Simulation summary

Formula, Symmetry, System, Theory, ΔHf [eV atom⁻¹]
Zn2Ta2O7, C2, no spin, r2SCANh, -2.52